Nb₂Pd₃Se₈ in Pbam, orthorhombic, biaxially strained by -2% in the (001) plane | rev-vdW-DF2 | computed VBM–CBM gap 0.4 eV
CrMo₃S₄Se₄ in P3m1, trigonal, uniaxial strain ε = -0.8% along [112̄0] | LDA | computed VBM–CBM gap 0.0 eV